{"compound": "rhombohedral ScCuOS", "space_group": "R-3m, no. 166", "method": "PBEsol", "formation energy [eV per atom]": -2.0}
{"compound": "rhombohedral HgGeSb2", "space_group": "R-3m, no. 166", "method": "LAK", "formation energy [eV per atom]": 0.3}
{"compound": "tetragonal YCoSi", "space_group": "P4/nmm, no. 129", "method": "OFR2", "formation energy [eV per atom]": -0.8}
{"compound": "orthorhombic Sr2Mg5Ga3", "space_group": "Amm2, no. 38", "method": "r²SCAN", "formation energy [eV per atom]": -0.3}
{"compound": "orthorhombic W2IrNi", "space_group": "Pmm2, no. 25", "method": "MS-B86bl", "formation energy [eV per atom]": -0.1}
{"compound": "tetragonal InAuSb2", "space_group": "P-4m2, no. 115", "method": "LDA", "formation energy [eV per atom]": 0.1}
{"compound": "cubic Sr2TiRuO6", "space_group": "Fm-3m, no. 225", "method": "HSE06", "formation energy [eV per atom]": -2.6}
{"compound": "rhombohedral Mg2Hg5Se2Te5", "space_group": "R3m, no. 160", "method": "r²SCAN", "formation energy [eV per atom]": -0.5}
{"compound": "orthorhombic Ca2PdCuN2", "space_group": "Pmmm, no. 47", "method": "PET-OMat-S (machine-learned potential)", "formation energy [eV per atom]": -0.6}
{"compound": "Ge3TeSe8", "space_group": "R-3m", "method": "r2SCAN-L", "remark": "doubtful: it includes the strain energy of another functional's geometry", "formation energy [eV per atom]": -0.1}
{"compound": "tetragonal SrAl2Te4", "space_group": "P4/nbm, no. 125", "method": "PBEsol", "formation energy [eV per atom]": -0.8}
{"compound": "MoB2", "space_group": "Pmmn", "method": "r²SCAN", "formation energy [eV per atom]": -0.4, "experiment": "MoB2 (hexagonal, P6/mmm): formation enthalpy -96.2 kJ/mol (298 K)"}